Calculated properties

- Ca$_{3}$Pt$_{2}$Ga$_{3}$ (Cmcm): DFT (r2SCAN) unscreened free-electron (Drude) plasma energy 3.21 eV, smallest principal Drude plasma energy ħω_p 1.57 eV, first (lowest) plasmon energy 12.60 eV, plasmonic quality factor −ε$_{1}$/ε$_{2}$ at 633 nm 0.30, total solar absorptance of an opaque surface 39 %, T$_{lum}$ (film thickness 10 nm) 37 %
- Na$_{2}$PtC$_{2}$ (P$\bar{3}$m1): DFT (r2SCAN) Pt 5d orbital occupancy per atom 9.0, occupied Pt 5d band centre relative to the VBM -2.05 eV, C 2p orbital occupancy per atom 3.3, occupied C 2p band centre relative to the VBM -4.12 eV